Q: What does r2SCAN+rVV10 give for Pd1 Rb2 Te2 [Immm, no. 71]?
A: The 44 component of the elastic stiffness tensor in Voigt notation is 14.0 GPa, the 55 component of the elastic stiffness tensor in Voigt notation is 0.5 GPa and the 66 component of the elastic stiffness tensor in Voigt notation is 20.3 GPa.

Task: estimate the r2SCAN+rVV10 result for C10H8I2N2O2Pb [C2/c, no. 15].
Answer: 46 component of the elastic stiffness tensor in Voigt notation 0.4 GPa